Crystal & Method & Remark & D(0 K) [eV] \\
\hline
gas-phase dissociation LaEtCl2⁻ → LaEtCl + Cl⁻ & ωB97M-V//ωB97X-D3(BJ) & not checked against measurements & 2.76 \\
bond cleavage in isolated SiH$_2$(CO)⁻ giving SiH$_2$⁻ + CO & ωB97M-V//ωB97X-D3(BJ) & not checked against measurements & 0.47 \\
the gas-phase dissociation SiHMe(OEt)⁺ → SiH(OEt)⁺ + CH3 & ωB97M-V//ωB97X-D3(BJ) & not checked against measurements & 4.21 \\
splitting of the free ScS⁺ molecular ion into a singly charged scandium cation and a neutral sulfur atom & ωB97M-V//ωB97X-D3(BJ) & not checked against measurements & 4.50 \\
gas-phase dissociation InMe(NEt2)⁻ → In(NEt2)⁻ + CH3 & ωB97M-V//ωB97X-D3(BJ) & not checked against measurements & 2.34 \\
bond cleavage in isolated RuCl(OH)⁻ giving RuCl⁻ + OH & ωB97M-V//ωB97X-D3(BJ) & not checked against measurements & 4.50 \\
gas-phase dissociation GeH3(iBu)⁺ → GeH2(iBu)⁺ + H & ωB97M-V//ωB97X-D3(BJ) & not checked against measurements & 1.16 \\
reaction HfF$_2$Cl$_2$⁺(g) → HfF$_2$Cl⁺(g) + Cl(g) & ωB97M-V//ωB97X-D3(BJ) & not checked against measurements & 1.65 \\